Computed values

Formula; Case; Functional; Remark; Result
Mo adatom on a free-standing 1H-MoS2 monolayer with a single top-side S vacancy, biaxially stretched by 6%; -; r2SCAN+rVV10; "not checked against measurements; a trap on the path costs more to leave; assumes that the spin changes freely; leaving the opening costs more"; "energy barrier for penetration through the sheet from above, measured from the landing site 0.44 eV; bottom-to-top penetration barrier (Eb) from the as-landed adsorbed state 1.13 eV"
aqueous ligand substitution [Zr(C2O4)(OH)2(H2O)3] + C2H2O4 → [Zr(C2O4)2(H2O)4] + H2O; ligand, in any protonation state: oxalate; ωB97M-V/SMD//B3LYP-D4 with no outer waters; not checked against measurements, and ωB97M-V/SMD's mean absolute error on binding constants is 8.1 log units; "log K at 25 °C 10.4; ΔG°_rxn(25 °C) -59.5 kJ/mol"
PH3 adsorbed on Al-terminated RuAl(100); -; rev-vdW-DF2; this method missed its lab check; chemisorption or physisorption energy (negative if bound) -0.71 eV
dissociation of TiClI⁻ into TiCl and I⁻ in the gas phase; -; ωB97M-V//ωB97X-D3(BJ); "not checked against measurements; a ground state's spin is unsure"; 0 K dissociation energy 2.05 eV
gas-phase ion-pair formation e⁻ + BMe(OMe)2 → B(OMe)2⁺ + CH3⁻ + e⁻; -; CCSD(T)//ωB97X-D3(BJ); not checked against measurements; thermodynamic energy threshold E_thr at 0 K 10.49 eV
TiN(111), with a full layer of O in the places of the next N, and H on one O in three; reaction O-H* + AlMe3 → O-AlMe2* + CH4 (AlMe3 = trimethylaluminium), 0.93 nm² cell, gas at 10 Pa; transition-state theory on r2SCAN+rVV10; this method missed its lab check on sticking probabilities; "log₁₀ of the net reaction rate per surface site (s⁻¹) at 150 °C, side reactions ignored 4.5; log₁₀ of the net reaction rate per surface site (s⁻¹) at 250 °C, side reactions ignored 4.4; log₁₀ of the net reaction rate per surface site (s⁻¹) at 350 °C, side reactions ignored 4.4; log₁₀ of the net reaction rate per surface site (s⁻¹) at 450 °C, side reactions ignored 4.4"
P21/c ZrO2 with 3.12% of the cations replaced by Ca, charge-balanced by O vacancies at 1.56% site concentration; εxx = εyy = 0% referred to the polar phase's (001) plane, this phase's own lowest-energy orientation, one SQS realization, Zr31CaO63; r2SCAN+rVV10; -; "β angle 98.6 deg; cell volume normalized per cation site 34.93 Å3; σ∥ (mean in-plane stress, tensile positive) -1.0 GPa"
Mo(110) (clean surface); "MoCl5 adsorbed on a full inhibitor layer of trichloro(propyl)silane (bound by Si(nPr)Cl3 → SiC3H7* + 3 Cl*; 2.0 per nm²), 10 Pa gas pressure, 1.54 nm² cell"; transition-state theory on optB88-vdW//r2SCAN+rVV10; "not checked against measurements; the inhibitors move aside, over an unknown barrier; with estimated vibrations"; log₁₀ of the equilibrium fractional surface coverage of the undissociated molecule at 400 °C, reactions excluded -1.2